DFT results

Calculations on an isolated pair of neutral Fe and Co atoms (lowest electronic state found, relative to the separate atoms) with scalar-relativistic Hartree-Fock (remark: not checked against measurements) yield an interaction potential at an internuclear distance of 1.2 Å of 32.65 eV, an interaction potential at an internuclear distance of 1.3 Å of 23.50 eV, an interaction potential at an internuclear distance of 1.4 Å of 16.66 eV, an interaction potential at an internuclear distance of 1.5 Å of 11.79 eV, an interaction potential at an internuclear distance of 1.6 Å of 8.461 eV and an interaction potential at an internuclear distance of 1.8 Å of 4.705 eV.

Calculations on an Al atom (bonded to 3 N at 1.81 to 1.83 Å; 1.1 Å into the Al0.25Ga0.75N from the interface at the metal face (0001) of Al0.25Ga0.75N) in a stack of SiO2 on the polar planes of Al0.25Ga0.75N with r²SCAN ΔSCF on HSE06 geometries (remark: atoms' shifts narrowly missed their lab check; one small model of the interface; the frozen core made Al's shifts 12% off in test molecules) yield an Al 2p XPS peak shift toward higher binding energy from the average position inside the Al0.25Ga0.75N of 0.60 eV.

With LAK with a full core hole on r²SCAN geometries, we obtain for an O atom (neighbours Ga at 1.81 Å (which has 4 O), Zn at 1.90 Å (5 O), In at 2.23 Å (6 O); 3.4 Å from the defect) at an O vacancy (charge 0; the missing O was bonded to 2 In and 1 Ga; nearest metals In at 1.7 Å, In at 2.3 Å, Ga at 2.4 Å, Ga at 3.1 Å and Zn at 3.5 Å) in amorphous In-Ga-Zn-O (In:Ga:Zn = 3:1:2) (broadening of 1 eV, energy axis shifted so the ZnO peak matches experiment) (remark: such values missed their lab check; a learned potential made the glass; it may ionize in a larger cell) a photon energy at which the O K-edge absorption cross section first reaches 0.25 Mb of 531.83 eV, a normalized first moment of the O K-edge XAS spectrum over 528–548 eV of 538.81 eV, an E_peak (O K-edge XAS, peak 1 of 3) of 535.1 eV, a position of the 2nd of 3 oxygen K-edge absorption peaks of 538.4 eV and an energy position of peak 3 of 3 in the O K-edge absorption spectrum of 546.5 eV.

Calculations on the electron-induced heterolytic cleavage AlHFCl → AlHCl⁺ + F⁻ in the gas phase with ωB97M-V//ωB97X-D3(BJ) (remark: not checked against measurements) yield a reaction threshold energy from thermochemistry at 0 K of 10.73 eV.

With LAK on r²SCAN geometries, we obtain for a Zn atom (bonded to 4 O; 2.32 Å from the defect) at an O vacancy holding one H (charge -1; as H on metal; the missing O was bonded to 2 In and 2 Zn; nearest metals Zn at 1.9 Å, In at 1.9 Å, Zn at 2.3 Å, In at 2.6 Å and Zn at 3.7 Å) in amorphous In-Ga-Zn oxide (In:Ga:Zn = 2:1:3) (remark: such values missed their lab check; a learned potential made the glass; it may ionize in a larger cell; metals trap two of the electrons, and in HSE06 such forms are almost never as stable as charge +1) a C_Q(⁶⁷Zn) of -14.2 MHz.

Calculations on an extra Cl atom in amorphous WSi2 (mean over cells, without zero-point energy) with PBEsol on rescaled r²SCAN geometries (remark: not checked against measurements; the glass itself settled at a site, which makes this unsure; a site's energy may be too low, if the glass itself settled; a most stable site has a host atom moved to another place, and a lower one may have been missed; a learned potential made the glass) yield a solution energy per atom at the most stable site relative to Cl2 gas of 0.56 eV.

With HSE06, we obtain for a regular Si-Si bond with added F near the interface of SiO2 on Si(001) (model 3) (1.6 Å into the Si from interface 1) (remark: one site in one model; the passivant doesn't stay bonded at the defect; the defect moves or rebonds away from this site; not checked against measurements) an energy released on trapping interstitial fluorine from 8.1 Å inside the silicon (positive if bound, Fermi energy at the silicon valence band top) of 1.16 eV, a binding energy Eb vs. F_i located 8.1 Å into the Si (EF at mid-gap of Si, positive = bound) of 1.54 eV and a F binding energy referenced to an interstitial site 8.1 Å inside the Si (Fermi energy at the CBM of Si, positive if favorable) of 1.72 eV.

With r2SCAN, we obtain for an In atom (bonded to 6 O; 3.99 Å from the defect) at an O vacancy (charge 0; the missing O was bonded to 1 Ga and 2 Zn; nearest metals Ga at 1.6 Å, Zn at 1.7 Å, Zn at 2.1 Å, Zn at 2.9 Å and Ga at 3.0 Å) in amorphous InGaZnO4 of low density (5.24 g/cm³) (remark: not checked against measurements; a learned potential made the glass; includes a lasting rearrangement of the glass; with the core hole its sign may differ) an initial-state In 1s core-level binding energy shift relative to the In average in the defect-free film of 0.04 eV and an initial-state In 1s core-level shift (CLS) from the same atom's binding energy in the pristine structure of -0.06 eV.

With RPBE//rev-vdW-DF2, we obtain for the reaction CH3OH* + Cl* → CH3O* + HCl* on Mo(321) (remark: not checked against measurements) a reaction energy with each species adsorbed separately of 1.09 eV.

Calculations on Ta(HCl)(NH)Cl4* → Ta(NH)Cl4* + HCl* on the N-terminated ε-TaN(10-11) surface with RPBE//rev-vdW-DF2 (remark: a lower path, on which other bonds change too, may exist; a reactant or product has no intact minimum; further bonds break past the saddle) yield an Ea from the adsorbed reactant of 0.69 eV.

Calculations on the point defect Ga_N in GaN (charge +4, atom: N with 5 Ga at 1.97 to 2.13 Å, 2.1 Å from the defect) with HSE06 ΔSCF on r²SCAN geometries (remark: such values missed their lab check) yield a N 1s core-electron binding energy shift (ΔCEBE) relative to the pristine lattice of 2.12 eV.

Calculations on the reaction hfac* → CF3C(O)CC(CF3)O* + H* on Al-terminated θ-CuAl2(001) (hfac: hexafluoroacetylacetonate) with rev-vdW-DF2 (remark: this method missed its lab check; the surface itself rearranges; the saddle has no imaginary mode on a rigid slab; a much lower path may exist) yield an Ea from the adsorbed reactant of 2.13 eV.